r²SCAN+rVV10 run on Cd(XeF2)(BF4)2 (P2_1/c, monoclinic) finished: K/G = 2.00, longitudinal elastic wave velocity (vl) = 3.29 km/s, transverse acoustic velocity = 1.80 km/s, average acoustic velocity = 2.01 km/s, Debye temperature θD = 251 K, minimum lattice thermal conductivity κ_min = 0.67 W/mK
r²SCAN+U run on Mn3O2F6 (Pc, monoclinic) finished: dNN(Mn–F) = 1.82 Å, dNN(Mn–O) = 1.86 Å